Computed values

According to SevenNet-l3i5 (machine-learned potential), ZnSnN2 (Ima2) has a mean atomic volume of 17.4 Å^3/atom. According to DFT-PBEsol, Ca5CdO6 (Cm) has a volumetric mass density of 3.562 g/cm^3, an average nearest-neighbor distance of 2.265 Å, a lattice constant a of 11.66 Å, a unit cell dimension b of 3.944 Å, a unit cell dimension c of 8.286 Å and a β (conventional cell) of 90.93 degrees. At the DFT-PBE level, Ag2SiO3 (Cmcm) shows a volumetric mass density of 5.241 g/cm^3, an average nearest-neighbor distance of 1.819 Å, a lattice constant a of 9.758 Å, a unit cell dimension b of 6.831 Å, a unit cell dimension c of 5.548 Å and a mean distance between the silver site and the 4 closest atoms of 2.468 Å. In the lab, Ag2SiO3 (orthorhombic, P212121) shows a density of 6070 kg/m³. At the PBE+D3(BJ) level, CsLuS2O8 (C2/m) (+0.5% isotropic strain within the (100) plane) shows a strain energy per atom of 0.205 meV per atom and a half-trace of the in-plane stress tensor (compression negative) of 0.219 GPa. At the DFT-PBEsol level, HfTi3Se8 (Cm) shows a volumetric mass density of 5.828 g/cm^3, an average nearest-neighbor distance of 2.467 Å, a lattice constant a of 11.59 Å, a unit cell dimension b of 5.092 Å, a unit cell dimension c of 10.23 Å and a β (conventional cell) of 115.8 degrees. According to DFT-PBE, 2H-CuInO2 (+1.2% isotropic strain within the (0001) plane) has a lowest q = 0 optical phonon frequency ν_opt (minus sign if imaginary) of 37.40 cm⁻¹. According to PET-OMat-S (machine-learned potential), Sn4SeTe3 (P4/mmm) has a VRH shear modulus G of 20.16 GPa, an E_VRH of 51.53 GPa, an elastic constant C11 of 64.88 GPa, an elastic constant C12 of 44.46 GPa, an elastic constant C13 of 6.42 GPa and an elastic constant C33 of 104.2 GPa. According to DFT (LDA), Mn3Co3Pt2 (P4mm) (-1% biaxial strain in the (001) plane) (remark: not the ground state) has a calculated band gap Eg of 0.00 eV. At the HSE06@PBE level, InGaO3 (R-3) shows a calculated band gap Eg of 2.96 eV. Experiment gives InGaO3 (β-Ga2O3 type, C2/m) a band gap of 3.3 eV (approximate). According to DFT (LDA), GeSi9 (R3m) (+3% biaxial strain in the (0001) plane, other dimensions held) (remark: doubtful) has a strain energy per atom of 24.81 meV per atom. At the PET-OMat-S (machine-learned potential) level, MnRu6Al (P4/mmm) shows a lowest q = 0 optical phonon frequency ν_opt (minus sign if imaginary) of 80.25 cm⁻¹. According to DFT-PBEsol, WRuCo6 (P-6m2) has an enthalpy of formation of -0.01 eV atom⁻¹. According to MACE-MPA-0 (machine-learned potential), CoAg2Cu2 (R3m) (+1% isotropic strain within the (0001) plane) has a mean atomic volume of 14.6 Å^3/atom. At the DFT (r2SCAN) level, B2 VRu (Pm-3m) shows a net magnetization of 0.40 μ_B/atom. At the DFT-PBEsol level, CdSnO3 (Pnma) shows a total-energy difference E − E_R32 of -25.97 meV per atom. According to HSE03, a two-dimensional (2D) nanosheet of HfSSe has a valence band maximum below the vacuum level of 6.14 eV.